Computed values

With r2SCAN, we obtain for InAlP$_2$:Sn (P-4m2, 12.5% of In sites, [Sn] = 1.4×10²¹ cm⁻³) (neutral dopants arranged periodically in an ordered alloy, fixed undoped r2SCAN cell, without spin-orbit interaction) (remark: not checked against measurements) a share of the conduction band edge on Sn of 10 % and a spin splitting of the conduction band edge (minority minus majority) of 0.005 eV.